DFT results

With HISS, we obtain for Cu substituting for Pt (CuPt) in L12 CrPt3 (space group Pm-3m) (1 in 24) a density of states within about 0.4 eV of the Fermi level of 0.443 states/eV per atom, a spin polarisation near the Fermi level of 0.26 %, a net spin moment of the cell of 32.39 μB and a largest spin moment on one atom of 3.470 μB.